- Ag at the Σ = 5 (310)[001] symmetric tilt grain boundary in bcc W, with 1.26 solute atoms per square nanometre: DFT-PBEsol (remark: the same calculation in r2SCAN missed its lab check) min. E_seg, E(most stable segregation site) − E(most stable site in bulk W) -0.84 eV